{"compound": "In solute atom at the [0001]-tilt Σ7 (213̄0) symmetric GB in hexagonal close-packed Ru", "system": "substituting on the most open Ru site, one solute atom per 0.61 nm²", "method": "DFT (r2SCAN)", "remark": "this method missed its lab check", "energy of the segregated solute minus that of the solute on a substitutional site in bulk Ru [eV]": -1.81}